When an extra Cu atom in organosilicate glass (SiCOH) with one methyl group to three Si (charge -1, mean over cells' lowest sites) is calculated with DFT-r2SCAN (remark: the glass is a bond-switching model), the Bader charge of Cu is 0.17 e and the net spin moment is 0 μB.
We ran DFT-r2SCAN on an added copper atom in borosilicate glass with B:Si = 4:15 (charge +1, mean over cells) (remark: the glass is a bond-switching model) and found that its Bader charge of Cu (at the start of migration) is 0.74 e, its net spin moment (at the start of migration) is 0 μB, its distance from Cu to its nearest atom (at the start of migration) is 1.89 Å and its strain energy of the glass (at the start of migration) is 0.61 eV.
When a surface Cu atom (bonded to H and 9 Cu, and to Si of the adsorbate; 0.1 Å above the adsorbate-free surface's top heavy atom; one of 2 alike) beside intact adsorbed SiH2Cl2 on bare Cu(111) (coverage 1.14 per nm²) is calculated with r2SCAN on r2SCAN+rVV10 geometries, the Bader charge of Cu (ground state) is -0.03 e and the Bader charge of Cu (with the core hole, counting its charge) is 0.49 e.
When interstitial Cu at the inversion domain boundary of the type IDB* on (10-10) in GaN (P63mc) (charge +1) is calculated with DFT-r2SCAN, the Bader charge of Cu (on the lowest site in the fault) is 0.45 e, the distance from Cu to its nearest atom (on the lowest site in the fault) is 1.876 Å, the Bader charge of Cu (far from the fault) is 0.46 e and the distance from Cu to its nearest atom (far from the fault) is 1.986 Å.